Compound; Symmetry; System; Method; Remark; Mean phonon-defect scattering rate τ⁻¹ at a frequency of 2 THz [ns⁻¹]; Mean phonon-defect scattering rate τ⁻¹ at a frequency of 3 THz [ns⁻¹]; Mean phonon-defect scattering rate τ⁻¹ at a frequency of 4 THz [ns⁻¹]; Mean phonon-defect scattering rate τ⁻¹ at a frequency of 6 THz [ns⁻¹]; Mean phonon-defect scattering rate τ⁻¹ at a frequency of 8 THz [ns⁻¹]; Mean phonon-defect scattering rate τ⁻¹ at a frequency of 12 THz [ns⁻¹]
4H-SiC; P63mc; Mo on C's site, 4H polytype, hexagonal (h) C site, neutral, Mo relaxed off the site, like an interstitial beside a vacancy, 1e20 defects/cm³; HSE06 (partly with r2SCAN force constants) + T-matrix and Boltzmann transport; "the same calculation in r2SCAN missed its lab check; from a small supercell, whose images affect the defect strongly"; 1.1; 8.0; 49; 350; 210; 170